Task: estimate the the RPA on formation and cohesion (on PBEsol's orbitals) result for PtZrGe [Pnma, no. 62] (remark: from hcp Zr).
Answer: ACFDT-RPA formation energy -1.07 eV/atom

Q: What does r²SCAN+U give for Fe$_{2}$CsP$_{5}$O$_{16}$ [Pc, no. 7]?
A: The bulk modulus K is 51 GPa.

Task: estimate the DFT-HSE06 result for CuFeO$_{3}$H$_{2}$F [Cc, no. 9].
Answer: calculated band gap 3.59 eV

Q: What does r²SCANh give for AlZnIrTi [F$\bar{4}$3m, no. 216]?
A: The V/N is 14.2 Å3/atom.